First-principles data

| compound | space group | theory | result |
|---|---|---|---|
| Cs3YF6 | Ia-3, cubic | HSE06 | calculated energy gap 7.2 eV |
| Hf17Ge18 | Cmcm, orthorhombic | r2SCAN | heat of formation -0.7 eV per atom |
| YPd4Cu6Au2(0 0 1) surface | Immm, orthorhombic | RPBE | O adsorption energy (RPBE) 0.70 eV; CO adsorption energy (RPBE) -0.91 eV; difference in adsorption energy (O minus CO) calculated with the RPBE functional 1.61 eV |
| SrSiO3 (strontium metasilicate) | Cmcm, orthorhombic | G0W0@r2SCAN | one-shot GW band gap 7.84 eV |
| Sm2Mo3O12 (samarium molybdate) | C2/c, monoclinic | HSE06 | mean atomic volume 14 A^3/atom |
| Y3AlC3 | P63/m, hexagonal | HSE06 | calculated energy gap 0.8 eV |
| Si7B5C7 | Cm, monoclinic | HSE06 | calculated min. direct gap 3.18 eV |
| D019 yttrium trialuminide(0001) surface | - | r2SCAN | work function 4.0 eV |